First-principles data

Sr<sub>6</sub>CdZr(BO<sub>3</sub>)<sub>6</sub> (space group R-3)
functional: r2SCAN
lattice thermal conductivity along a at 300 K by the Boltzmann equation in r2SCAN: 1.38 W/(m K)
lattice thermal conductivity along b at 300 K by the Boltzmann equation in r2SCAN: 1.38 W/(m K)
lattice thermal conductivity along c at 300 K by the Boltzmann equation in r2SCAN: 1.62 W/(m K)
free path beyond which half of the heat is carried at 300 K by the Boltzmann equation in r2SCAN: 15.7 nm
mean lattice thermal conductivity with one isotope of each element at 300 K by the Boltzmann equation in r2SCAN: 1.47 W/(m K)
share of the heat-carrying phonons' scattering that is by four-phonon collisions at 300 K by the Boltzmann equation in r2SCAN: 10.7 %

Al<sub>2</sub>WO<sub>6</sub> (space group P-31m)
functional: r2SCAN
lattice thermal conductivity along a at 300 K by the Boltzmann equation in r2SCAN: 21.38 W/(m K)
lattice thermal conductivity along b at 300 K by the Boltzmann equation in r2SCAN: 21.38 W/(m K)
lattice thermal conductivity along c at 300 K by the Boltzmann equation in r2SCAN: 25.78 W/(m K)
free path beyond which half of the heat is carried at 300 K by the Boltzmann equation in r2SCAN: 66.5 nm
mean lattice thermal conductivity with one isotope of each element at 300 K by the Boltzmann equation in r2SCAN: 23.09 W/(m K)
share of the heat-carrying phonons' scattering that is by four-phonon collisions at 300 K by the Boltzmann equation in r2SCAN: 2.3 %

La<sub>3</sub>YO<sub>6</sub> (space group R-3)
functional: r2SCAN
lattice thermal conductivity along a at 300 K by the Boltzmann equation in r2SCAN: 7.62 W/(m K)
lattice thermal conductivity along b at 300 K by the Boltzmann equation in r2SCAN: 7.62 W/(m K)
lattice thermal conductivity along c at 300 K by the Boltzmann equation in r2SCAN: 6.59 W/(m K)
free path beyond which half of the heat is carried at 300 K by the Boltzmann equation in r2SCAN: 92.8 nm
mean lattice thermal conductivity with one isotope of each element at 300 K by the Boltzmann equation in r2SCAN: 7.28 W/(m K)
share of the heat-carrying phonons' scattering that is by four-phonon collisions at 300 K by the Boltzmann equation in r2SCAN: 3.0 %

tristrontium aluminate (Sr<sub>3</sub>Al<sub>2</sub>O<sub>6</sub>) (space group I4/mmm)
functional: r2SCAN
lattice thermal conductivity along a at 300 K by the Boltzmann equation in r2SCAN: 10.19 W/(m K)
lattice thermal conductivity along b at 300 K by the Boltzmann equation in r2SCAN: 10.19 W/(m K)
lattice thermal conductivity along c at 300 K by the Boltzmann equation in r2SCAN: 6.32 W/(m K)
free path beyond which half of the heat is carried at 300 K by the Boltzmann equation in r2SCAN: 19.8 nm
mean lattice thermal conductivity with one isotope of each element at 300 K by the Boltzmann equation in r2SCAN: 8.93 W/(m K)
share of the heat-carrying phonons' scattering that is by four-phonon collisions at 300 K by the Boltzmann equation in r2SCAN: 4.6 %

CdBeTe2 (space group I-42d)
functional: r2SCAN
lattice thermal conductivity along a at 300 K by the Boltzmann equation in r2SCAN: 6.77 W/(m K)
lattice thermal conductivity along b at 300 K by the Boltzmann equation in r2SCAN: 6.77 W/(m K)
lattice thermal conductivity along c at 300 K by the Boltzmann equation in r2SCAN: 5.84 W/(m K)
free path beyond which half of the heat is carried at 300 K by the Boltzmann equation in r2SCAN: 154.1 nm
mean lattice thermal conductivity with one isotope of each element at 300 K by the Boltzmann equation in r2SCAN: 6.64 W/(m K)
share of the heat-carrying phonons' scattering that is by four-phonon collisions at 300 K by the Boltzmann equation in r2SCAN: 11.8 %

BiSb<sub>3</sub>Te<sub>6</sub> (space group Pm)
functional: r2SCAN+rVV10
lattice thermal conductivity along a at 300 K by the Boltzmann equation in r2SCAN: 1.63 W/(m K)
lattice thermal conductivity along b at 300 K by the Boltzmann equation in r2SCAN: 1.79 W/(m K)
lattice thermal conductivity along c at 300 K by the Boltzmann equation in r2SCAN: 0.56 W/(m K)
free path beyond which half of the heat is carried at 300 K by the Boltzmann equation in r2SCAN: 27.8 nm
mean lattice thermal conductivity with one isotope of each element at 300 K by the Boltzmann equation in r2SCAN: 1.31 W/(m K)
share of the heat-carrying phonons' scattering that is by four-phonon collisions at 300 K by the Boltzmann equation in r2SCAN: 7.7 %
lab value: Bi0.5Sb1.5Te3 (alloy, R-3m): thermal conductivity = 0.7 W/(m K) (single crystal, in the basal plane, 298 K, lattice part, p-type), thermal conductivity = 0.9 W/(m K) (along c, 298 K)

germanium diselenide (GeSe<sub>2</sub>) (space group Fd-3m)
functional: r2SCAN
remark: without scattering by electrons
lattice thermal conductivity along a at 300 K by the Boltzmann equation in r2SCAN: 2.26 W/(m K)
lattice thermal conductivity along b at 300 K by the Boltzmann equation in r2SCAN: 2.26 W/(m K)
lattice thermal conductivity along c at 300 K by the Boltzmann equation in r2SCAN: 2.26 W/(m K)
mean lattice thermal conductivity with one isotope of each element at 300 K by the Boltzmann equation in r2SCAN: 2.28 W/(m K)
lattice thermal conductivity in its best direction at 300 K by the Boltzmann equation in r2SCAN: 2.26 W/(m K)

CsGdCdTe3 (space group Cmcm)
functional: r2SCAN+rVV10
remark: without scattering by spins
lattice thermal conductivity along a at 300 K by the Boltzmann equation in r2SCAN: 1.49 W/(m K)
lattice thermal conductivity along b at 300 K by the Boltzmann equation in r2SCAN: 0.45 W/(m K)
lattice thermal conductivity along c at 300 K by the Boltzmann equation in r2SCAN: 1.03 W/(m K)
mean lattice thermal conductivity with one isotope of each element at 300 K by the Boltzmann equation in r2SCAN: 1.00 W/(m K)
lattice thermal conductivity in its best direction at 300 K by the Boltzmann equation in r2SCAN: 1.49 W/(m K)

half-Heusler ZrPdSn
functional: r2SCAN
lattice thermal conductivity along a at 300 K by the Boltzmann equation in r2SCAN: 15.15 W/(m K)
lattice thermal conductivity along b at 300 K by the Boltzmann equation in r2SCAN: 15.15 W/(m K)
lattice thermal conductivity along c at 300 K by the Boltzmann equation in r2SCAN: 15.15 W/(m K)
free path beyond which half of the heat is carried at 300 K by the Boltzmann equation in r2SCAN: 46.7 nm
mean lattice thermal conductivity with one isotope of each element at 300 K by the Boltzmann equation in r2SCAN: 16.32 W/(m K)
share of the heat-carrying phonons' scattering that is by four-phonon collisions at 300 K by the Boltzmann equation in r2SCAN: 5.2 %

BaSrCe<sub>2</sub>O<sub>6</sub> (space group P2<sub>1</sub>/m)
functional: r2SCAN
lattice thermal conductivity along a at 300 K by the Boltzmann equation in r2SCAN: 1.75 W/(m K)
lattice thermal conductivity along b at 300 K by the Boltzmann equation in r2SCAN: 1.59 W/(m K)
lattice thermal conductivity along c at 300 K by the Boltzmann equation in r2SCAN: 1.45 W/(m K)
free path beyond which half of the heat is carried at 300 K by the Boltzmann equation in r2SCAN: 18.7 nm
mean lattice thermal conductivity with one isotope of each element at 300 K by the Boltzmann equation in r2SCAN: 1.60 W/(m K)
share of the heat-carrying phonons' scattering that is by four-phonon collisions at 300 K by the Boltzmann equation in r2SCAN: 27.4 %

Zn3Ti2O7 (space group Cmc21)
functional: r2SCAN
lattice thermal conductivity along a at 300 K by the Boltzmann equation in r2SCAN: 2.73 W/(m K)
lattice thermal conductivity along b at 300 K by the Boltzmann equation in r2SCAN: 3.08 W/(m K)
lattice thermal conductivity along c at 300 K by the Boltzmann equation in r2SCAN: 3.00 W/(m K)
free path beyond which half of the heat is carried at 300 K by the Boltzmann equation in r2SCAN: 17.3 nm
mean lattice thermal conductivity with one isotope of each element at 300 K by the Boltzmann equation in r2SCAN: 2.95 W/(m K)
share of the heat-carrying phonons' scattering that is by four-phonon collisions at 300 K by the Boltzmann equation in r2SCAN: 10.4 %

Cu<sub>2</sub>ZnIn<sub>2</sub>S<sub>5</sub> (space group Cm)
functional: r2SCAN
lattice thermal conductivity along a at 300 K by the Boltzmann equation in r2SCAN: 7.79 W/(m K)
lattice thermal conductivity along b at 300 K by the Boltzmann equation in r2SCAN: 8.81 W/(m K)
lattice thermal conductivity along c at 300 K by the Boltzmann equation in r2SCAN: 7.58 W/(m K)
free path beyond which half of the heat is carried at 300 K by the Boltzmann equation in r2SCAN: 199.7 nm
mean lattice thermal conductivity with one isotope of each element at 300 K by the Boltzmann equation in r2SCAN: 8.12 W/(m K)
share of the heat-carrying phonons' scattering that is by four-phonon collisions at 300 K by the Boltzmann equation in r2SCAN: 19.2 %